- chalcopyrite AgAlTe2, gap: HSE06, wavelength: 334, period: 90, width: 27, height: 137: Meep, on r²SCAN with the gap of HSE06 wire-grid ER (334 nm) 19.7 dB, optical transmittance of the wire grid at a wavelength of 334 nm 71 %